formula  case  method  remark  result
the reaction Ru(C2H5)(CO)2* → Ru(C2H5)(CO)* + CO* on Ru(10-15)  -  rev-vdW-DF2  this method puts whole depositions too far uphill  ΔE of reaction with adsorbates at infinite separation -0.21 eV
clean (110) surface of molybdenum  reaction [C5H4N]* + Mo(PhEt)2 → [C5H4N]Mo(PhEt)* + PhEt (Mo(PhEt)2 = bis(ethylbenzene)molybdenum) at a full inhibitor layer of pyridine (bound by pyridine → C5H4N* + ½ H2; 4.6 per nm²), cell footprint 1.54 nm²  rev-vdW-DF2//r²SCAN+rVV10  not checked against measurements; a structure isn't fully relaxed  reaction energy between isolated reactants and isolated products 1.33 eV
amorphous SiO2 with 4.1×10¹⁴ OH/cm²  reaction [C4H9O3P]H* + Ru(EtCp)(dmpd) → [C4H9O3P]Ru(EtCp)* + Hdmpd (Ru(EtCp)(dmpd) = (2,4-dimethylpentadienyl)(ethylcyclopentadienyl)ruthenium) at a full inhibitor layer of butylphosphonic acid (bound by BuPO3H2 + OH* → PC4H10O3* + H2O; 3.4 per nm²), cell footprint 1.45 nm²  rev-vdW-DF2//r²SCAN+rVV10  not checked against measurements; one patch of a glass that a learned potential made; the slab has a lower form  reaction energy to the adsorbed products, relative to the separated reactants -0.18 eV